Computed values

With DFT-r2SCAN, we obtain for cubic CaPd₁₂B₄ in Im3̄ a formation energy of -0.32 eV/atom.

With DFT-r2SCAN, we obtain for Mg5Pd4Zn4 in I4/m a mean Bader basin volume (Mg) of 6.7 Å³, a mean Bader basin volume (Pd) of 30.7 Å³ and a mean Bader basin volume (Zn) of 15.2 Å³.

Calculations on tetragonal SrCaMg₂Ni in P4/mmm with DFT-r2SCAN yield an absorption of a small sphere in water (400 to 700 nm) of 27 μm²/μm³ and an absorption of a small sphere in water (700 to 1350 nm) of 10 μm²/μm³.

Calculations on monoclinic Hf₂ZnAs in P2₁/m with DFT-r2SCAN yield a plasma frequency of 3.80 eV, a rms Fermi velocity of 4.80 ×10⁵ m/s, a resistivity times mean free path of 17.1 ×10⁻¹⁶ Ω m², a lowest plasma frequency of 2.56 eV, a highest plasma frequency of 5.05 eV and a resistivity times mean free path along best axis of 9.81 ×10⁻¹⁶ Ω m².

Calculations on tetragonal BaPd₄Si₄ in I4/m with DFT-r2SCAN yield a volume of 18.3 Å³/atom.

Calculations on triclinic HgMoCl₆ in P1̄ with r2SCAN+U+rVV10 yield an energy above hull of 33 meV/atom, a density of 4.11 g/cm³ and a formation energy with spin-orbit coupling of -0.916 eV/atom.

Calculations on YAgSe2 in P212121 with r2SCAN shifted to the HSE06 gap yield a theoretical onset above band gap of 0.64 eV, an onset of direct absorption at 10 per μm of 3.01 eV, a direct absorption at 589 nm of 0.033 per μm and an efficiency of an ideal solar cell 0.5 μm thick by direct absorption of 9.1 %.

Calculations on cubic Zr₆Zn₂₃As in Fm3̄m with DFT-r2SCAN yield a wavelength (dip in reflectance) of 420 nm and a reflectance (dip in reflectance) of 50 %.